DFT-LDA gives the (110) tetragonal ordered Hf0.5Zr0.5C surface in P4/mmm, tetragonal (9.2-Å-thick slab) an average distance from each atom to its closest neighbor of 2.255 angstrom, a height difference between the highest and lowest nuclei in the film of 6.929 angstrom and a smallest interatomic separation of 2.192 angstrom.